Li₂F in P3̄m1, no. 164, (112̄0) slab, 5.8 Å thin film / r2SCAN meta-GGA / density of states within about 0.2 eV of the Fermi energy 0.142 states/eV per atom
Zn₂CuIrLu₄ in R3̄m, no. 166, (101̄0) slab, 4.1 Å thin film / DFT (PBEsol) / density of states within about 0.2 eV of the Fermi energy 0.840 states/eV per atom
NiCoHfY in Pmc2₁, no. 26 / optB86b-vdW / density of states within about 0.2 eV of the Fermi energy 0.779 states/eV per atom
Al₂NiPt in P2₁, no. 4, (1 0 0) slab, 9.5 Å thin film / r2SCAN meta-GGA / density of states within about 0.2 eV of the Fermi energy 0.316 states/eV per atom
In₃Ni₂ in P3̄m1, no. 164, (0001) slab, 15.8 Å thin film / DFT-LDA / density of states within about 0.2 eV of the Fermi energy 0.376 states/eV per atom
Ta3CN2 in Ama2, (010) surface, 4.5 Å film / DFT (PBEsol) / density of states within about 0.2 eV of the Fermi energy 0.890 states/eV per atom
dimanganese boride (Mn₂B) in I4/mcm, no. 140 / revPBE (remark: doubtful) / density of states within about 0.2 eV of the Fermi energy 0.838 states/eV per atom
tetra-auricupride (CuAu), (1 1 0) slab, 16.0 Å thin film / DFT (PBEsol) / density of states within about 0.2 eV of the Fermi energy 0.318 states/eV per atom
MoGe2 in Pnma, (100) surface, 6.3 Å film / r2SCAN meta-GGA / density of states within about 0.2 eV of the Fermi energy 0.589 states/eV per atom
Al₂CoIr, (110)-oriented film, ≈8-Å-thick layer / LDA (VWN) / density of states within about 0.2 eV of the Fermi energy 0.633 states/eV per atom
MoTiSi₂ in Pmn2₁, no. 31, (1 0 0) slab, 7.9 Å thin film / r2SCAN meta-GGA / density of states within about 0.2 eV of the Fermi energy 0.660 states/eV per atom
CuCo in P6̄m2, no. 187, (112̄0) slab, 7.4 Å thin film / DFT-LDA / density of states within about 0.2 eV of the Fermi energy 1.141 states/eV per atom / spin polarisation of the electronic states near the Fermi level -74.66 % / largest single-site spin moment (m_max) 1.739 Bohr magnetons
Zr₂HfN₃ in Immm, no. 71, (0 0 1) slab, 19.3 Å thin film / DFT (PBEsol) / density of states within about 0.2 eV of the Fermi energy 0.390 states/eV per atom
CuAl₂ in P2/m, no. 10, (0 0 1) slab, 19.7 Å thin film / DFT-LDA / density of states within about 0.2 eV of the Fermi energy 0.341 states/eV per atom
YCI in C2/m, no. 12 / PBE+rVV10L / density of states within about 0.2 eV of the Fermi energy 0.281 states/eV per atom
Re₂C in P6₃/mmc, no. 194, (101̄0) slab, 5.0 Å thin film / PBEsol+SOC / density of states within about 0.2 eV of the Fermi energy 0.666 states/eV per atom
RuCoGaAl in P4mm, (110) surface, 4.2 Å film / DFT (PBE) / density of states within about 0.2 eV of the Fermi energy 1.549 states/eV per atom
MoSi₂C₃ in Imm2, no. 44, (0 1 0) slab, 4.8 Å thin film / DFT (PBE) / density of states within about 0.2 eV of the Fermi energy 0.152 states/eV per atom
HfZrMo2C4 in C2/m / DFT (PBE) / density of states within about 0.2 eV of the Fermi energy 0.320 states/eV per atom
manganese(II) telluride (MnTe) in Fm3̄m, no. 225 / DFT (PBEsol) (remark: not the ground state) / density of states within about 0.2 eV of the Fermi energy 0.743 states/eV per atom / mean carrier speed at the Fermi energy 5.332 10⁵ m/s / spin polarisation of the electronic states near the Fermi level -37.48 % / largest single-site spin moment (m_max) 3.789 Bohr magnetons [measured: MnTe (NiAs type, P63/mmc): ordered moment = 5 μB (for Mn)]
BiPb in P4/mmm, no. 123, (1 1 0) slab, 15.0 Å thin film / r²SCAN+SOC / density of states within about 0.2 eV of the Fermi energy 0.558 states/eV per atom
Ti2Co4AgAl in Cmmm / DFT (PBEsol) / density of states within about 0.2 eV of the Fermi energy 0.443 states/eV per atom
NiCo₄Rh₂ in Imm2, no. 44, (1 0 0) slab, 5.2 Å thin film / DFT (PBE) / density of states within about 0.2 eV of the Fermi energy 1.288 states/eV per atom / spin polarisation of the electronic states near the Fermi level -54.43 % / largest single-site spin moment (m_max) 1.976 Bohr magnetons
TiHfSi₄ in Amm2, no. 38 / AM05 / density of states within about 0.2 eV of the Fermi energy 0.242 states/eV per atom